Computed values

VSe2F5 in P-1, triclinic; r²SCAN+U+rVV10; electron density of states mass: 2.9 m_e; effective density of conduction states at 300 K: 1.2e+20 per cm³; distance to the next conduction band of its spin: 0.36 eV; hole mass: 0.69 m_e; hole density of states mass: 3.3 m_e; effective density of valence states at 300 K: 1.5e+20 per cm³
Sr2YAgSe4 in P2/m, monoclinic; r²SCAN+rVV10; electron density of states mass: 0.83 m_e; effective density of conduction states at 300 K: 1.9e+19 per cm³; distance to the next conduction band: 1.20 eV; hole mass: 0.60 m_e; hole density of states mass: 0.89 m_e; effective density of valence states at 300 K: 2.1e+19 per cm³
K2CuBr2Cl2 in Cmmm, orthorhombic; r²SCAN+rVV10; electron density of states mass: 8.1 m_e; effective density of conduction states at 300 K: 5.8e+20 per cm³; distance to the next conduction band of its spin: 2.72 eV; hole mass: 2.5 m_e; hole density of states mass: 6.6 m_e; effective density of valence states at 300 K: 4.2e+20 per cm³
Sb3SeBr7 in P3m1, trigonal; r²SCAN+rVV10; electron density of states mass: 0.64 m_e; effective density of conduction states at 300 K: 1.3e+19 per cm³; distance to the next conduction band: 0.51 eV; hole mass: 2.6 m_e; hole density of states mass: 8.0 m_e; effective density of valence states at 300 K: 5.7e+20 per cm³
RbMn2PuCl8 in R32, rhombohedral; r²SCAN+U+rVV10; electron density of states mass: 25 m_e; effective density of conduction states at 300 K: 3.1e+21 per cm³; distance to the next conduction band of its spin: 0.00 eV; distance to the conduction bottom of the other spin: 1.56 eV; hole density of states mass: 15 m_e; effective density of valence states at 300 K: 1.4e+21 per cm³
Fr2OsO3 in P6_3/mmc, hexagonal; r²SCAN+rVV10; electron density of states mass: 36 m_e; effective density of conduction states at 300 K: 5.3e+21 per cm³; distance to the next conduction band of its spin: 0.00 eV; hole density of states mass: 43 m_e; effective density of valence states at 300 K: 7.1e+21 per cm³; distance to the next valence band of its spin: 0.00 eV
Gd2Ni2O5 in P4/mmm, tetragonal; r²SCAN+U; electron density of states mass: 0.88 m_e; effective density of conduction states at 300 K: 2.1e+19 per cm³; distance to the next conduction band of its spin: 0.61 eV; hole mass: 1.0 m_e; hole density of states mass: 4.5 m_e; effective density of valence states at 300 K: 2.4e+20 per cm³
TlCoZrS3 in P2_1/m, monoclinic; r2SCAN meta-GGA; electron density of states mass: 1.1 m_e; effective density of conduction states at 300 K: 3e+19 per cm³; distance to the next conduction band of its spin: 0.00 eV; hole mass: 5.4 m_e; hole density of states mass: 9.3 m_e; effective density of valence states at 300 K: 7.1e+20 per cm³
Sr2SnF8 in Cm, monoclinic; r2SCAN meta-GGA; electron density of states mass: 0.83 m_e; effective density of conduction states at 300 K: 1.9e+19 per cm³; distance to the next conduction band: 3.83 eV; hole mass: 11 m_e; hole density of states mass: 15 m_e; effective density of valence states at 300 K: 1.5e+21 per cm³
CuScTeO6 in P42nm; r2SCAN meta-GGA; electron density of states mass: 13 m_e; effective density of conduction states at 300 K: 1.2e+21 per cm³; distance to the next conduction band of its spin: 0.00 eV; hole mass: 1.9 m_e; hole density of states mass: 1.9 m_e; effective density of valence states at 300 K: 6.3e+19 per cm³
Na2HPO4 in P21; r2SCAN meta-GGA; electron density of states mass: 0.51 m_e; effective density of conduction states at 300 K: 9e+18 per cm³; distance to the next conduction band: 2.94 eV; hole mass: 14 m_e; hole density of states mass: 17 m_e; effective density of valence states at 300 K: 1.7e+21 per cm³
Cs3Y3PuO8 in R-3m; r2SCAN meta-GGA; electron density of states mass: 2.3 m_e; effective density of conduction states at 300 K: 8.9e+19 per cm³; distance to the next conduction band of its spin: 0.11 eV; distance to the conduction bottom of the other spin: 0.42 eV; hole mass: 8.0 m_e; hole density of states mass: 5.5 m_e
Sr2GdOsO6 in P2_1/c, monoclinic; r2SCAN meta-GGA; electron density of states mass: 1.8 m_e; effective density of conduction states at 300 K: 6.1e+19 per cm³; distance to the next conduction band of its spin: 0.41 eV; hole mass: 2.8 m_e; hole density of states mass: 3.7 m_e; effective density of valence states at 300 K: 1.8e+20 per cm³
Cs5Nb2S4Br9 in Immm; r²SCAN+rVV10; electron density of states mass: 7.6 m_e; effective density of conduction states at 300 K: 5.3e+20 per cm³; distance to the next conduction band: 0.06 eV; hole mass: 3.2 m_e; hole density of states mass: 7.3 m_e; effective density of valence states at 300 K: 4.9e+20 per cm³
ordered Sr0.5Ca0.5N in C2/m, monoclinic; r2SCAN meta-GGA; electron density of states mass: 4.1 m_e; effective density of conduction states at 300 K: 2.1e+20 per cm³; distance to the next conduction band of its spin: 0.44 eV; hole mass: 3.0 m_e; hole density of states mass: 4.5 m_e; effective density of valence states at 300 K: 2.4e+20 per cm³
PbBi6PtI12 in R-3, rhombohedral; r²SCAN+rVV10; electron density of states mass: 2.9 m_e; effective density of conduction states at 300 K: 1.2e+20 per cm³; distance to the next conduction band: 0.00 eV; hole mass: 0.59 m_e; hole density of states mass: 0.65 m_e; effective density of valence states at 300 K: 1.3e+19 per cm³
Ca3Mg5Si8O24 in P1, triclinic; r2SCAN meta-GGA; electron density of states mass: 0.49 m_e; effective density of conduction states at 300 K: 8.5e+18 per cm³; distance to the next conduction band: 1.05 eV; hole mass: 9.3 m_e; hole density of states mass: 8.1 m_e; effective density of valence states at 300 K: 5.8e+20 per cm³
K2TlUS4 in P2/m; r²SCAN+rVV10; electron density of states mass: 17 m_e; effective density of conduction states at 300 K: 1.8e+21 per cm³; distance to the next conduction band of its spin: 0.02 eV; hole mass: 1.0 m_e; hole density of states mass: 1.3 m_e; effective density of valence states at 300 K: 3.8e+19 per cm³
ZnMoF6 in C2/m, monoclinic; r²SCAN+U; electron density of states mass: 16 m_e; effective density of conduction states at 300 K: 1.7e+21 per cm³; distance to the next conduction band of its spin: 2.55 eV; distance to the conduction bottom of the other spin: 1.10 eV; hole mass: 4.8 m_e; hole density of states mass: 2.8 m_e
K2CaCu2Br6 in C2/m, monoclinic; r²SCAN+rVV10; electron density of states mass: 0.44 m_e; effective density of conduction states at 300 K: 7.2e+18 per cm³; distance to the next conduction band: 1.00 eV; hole mass: 2.3 m_e; hole density of states mass: 2.9 m_e; effective density of valence states at 300 K: 1.3e+20 per cm³
CsAgNiF5 in Imma, orthorhombic; r²SCAN+U; electron density of states mass: 0.72 m_e; effective density of conduction states at 300 K: 1.5e+19 per cm³; distance to the next conduction band of its spin: 0.29 eV; distance to the conduction bottom of the other spin: 3.21 eV; hole mass: 12 m_e; hole density of states mass: 6.4 m_e
CsNaNpTe3 in P21/m; r²SCAN+rVV10; electron density of states mass: 12 m_e; effective density of conduction states at 300 K: 1e+21 per cm³; distance to the next conduction band of its spin: 0.06 eV; hole mass: 3.0 m_e; hole density of states mass: 4.6 m_e; effective density of valence states at 300 K: 2.5e+20 per cm³
Ca3AlP3 in Pnma; r2SCAN meta-GGA; electron density of states mass: 0.53 m_e; effective density of conduction states at 300 K: 9.8e+18 per cm³; distance to the next conduction band: 0.23 eV; hole mass: 0.81 m_e; hole density of states mass: 1.0 m_e; effective density of valence states at 300 K: 2.6e+19 per cm³
SrCuTeO5 in C2/c, monoclinic; r2SCAN meta-GGA; electron density of states mass: 6.1 m_e; effective density of conduction states at 300 K: 3.8e+20 per cm³; distance to the next conduction band of its spin: 0.00 eV; hole mass: 7.2 m_e; hole density of states mass: 8.7 m_e; effective density of valence states at 300 K: 6.4e+20 per cm³